DFT results

We ran HSE06-D3(BJ)//r²SCAN+rVV10 on the etch step HF(g) → F (on 1 Zn) + H (on 1 S), with the surface's Zn-S parted (HF splitting its H-F bond, starting over Zn and S) on zb-ZnS(110), bare (periodic surface cell, 1.22 nm² in area) (remark: not checked against measurements) and found that its activation barrier (from the adsorbed state) is 0.99 eV and its transition-state energy (relative to the separated reactants) is 0.44 eV.

We ran r²SCAN+rVV10 on a wurtzite Al$_{0.67}$Sc$_{0.33}$N(0001) capacitor with short-circuited Pt(111) electrodes (8 cation planes thick, ordered alloy with zigzag chains of the rarer cation, fcc Pt strained to fit the film, abrupt single-domain model, with Nb in place of the metal of the electrode's first plane at its top interface, polarized away from the top interface, planes counted from the interface that the polarization points away from) (remark: not checked against measurements; an electrode reconstructed) and found that its mean cation Bader charge in cation plane 1 is 2.17 e, its mean cation Bader charge in cation plane 2 is 2.23 e, its mean cation Bader charge in cation plane 3 is 2.23 e, its mean cation Bader charge in cation plane 4 is 2.22 e, its mean cation Bader charge in cation plane 5 is 2.22 e and its mean cation Bader charge in cation plane 6 is 2.23 e.